crystal; symmetry; case; functional; theoretical bandgap [eV]; observed
δ-SnAu; -; (0001) in-plane biaxial strain of -1%; LAK; 0.0; unstrained SnAu (B8_1, P63/mmc): band gap 0 eV (a metal, no gap)
ordered CsPbAs0.5P0.5; R3m, rhombohedral; -; evGW0@r2SCAN; 0.6; -
intermetallic Co3Mo2Al; P4/mmm, tetragonal; lattice parameters set to Ti3Mo2Al values; rSCAN; 0.0; -
Sb2AsS2; C2/m, monoclinic; -; OFR2; 0.3; -
C8H8N4O2; P21/c, monoclinic; at p = 0.5 GPa; SG4; 4.4; -
intermetallic Sc2Ru3Co; R-3m, rhombohedral; uniaxially strained by +2% along [0001]; DFT-HSE06; 0.0; -
intermetallic Y4CuAg2In; R-3m, rhombohedral; -; DFT-HSE06; 0.0; -
CdHfNbC; P2/m; -; DFT-HSE06; 0.0; -
PbGeSeO6; P312, trigonal; -; DFT-HSE06; 3.4; -
pyrochlore-type In2Si2O7; -; -; GLLB-SC; 4.2; -
intermetallic TiCo; Pm-3m, cubic; -3.6% axial strain along [111] at fixed cross-section; DFT-HSE06; 0.0; unstrained TiCo (Pm-3m): band gap 0 eV (a metal, no gap)
intermetallic WV4; I4/m, tetragonal; (001) in-plane biaxial strain of +1%; DFT-PBEsol; 0.0; -